We ran PBEsol on tetragonal Ti4Co5Ni (#123) (+1% (110) biaxial strain) and found that its electronic DOS in a window of about ±0.2 eV centered on the Fermi energy is 1.179 states/eV per atom, its spin polarisation near the Fermi level is -18.88 %, its maximum spin magnetic moment on a single atom is 0.501 μ_B, its strain energy is 2.722 meV per atom and its average in-plane stress (tensile positive) is 3.357 GPa. When tetragonal Li3NbO8 (#121) is calculated with PBE0@PBE, the theoretical smallest valence-to-conduction band gap at the same k-point is 5.505 eV. We ran rigid-ion Morse (force field) on monoclinic SnSi3O8 (#5) (-1% (001) biaxial strain) and found that its strain energy is 0.325 meV per atom and its average in-plane stress (tensile positive) is -0.361 GPa. When orthorhombic Hf3ZrO8 (#25) (uniaxially strained by +3% along [010]) is calculated with SevenNet-l3i5 (machine-learned potential), the mean atomic volume is 11 Å³/atom.